Calculated properties

r²SCAN+rVV10 gives the reaction Si-C + HBr → Si-Br + H-C of one molecule with one Si-C bond in Si36N22C28H54 model of a-SiCN:H at 39 at% H (at one 1.87 Å bond picked as typical, with the attacked Si bonded to 1 N and 3 C, and the leaving C to 2 H and 2 Si at angles of 105°, 113° and 117° to the bond, in the product) (remark: the glass is a bond-switching model) a Bader charge of the attacked Si of 2.78 e, a Bader charge of the leaving C of -0.74 e, a Bader charge of the molecule's Br of -0.68 e and a Bader charge of the transferred H of -0.03 e. r²SCAN+rVV10 gives the reaction Si-CH3 + H2O → Si-OH + CH4 of one molecule with one Si-CH3 bond in OSG network (SiCOH) of composition Si27C18O45H54 with 1.5 silicon atoms per CH3 group (at one 1.84 Å bond picked as typical, with the attacked Si bonded to 3 O and 1 C, and the leaving C to 3 H and 1 Si at angles of 109°, 110° and 113° to the bond, in the product) (remark: the glass is a bond-switching model) a Bader charge of the attacked Si of 3.26 e and a Bader charge of the molecule's O of -1.44 e.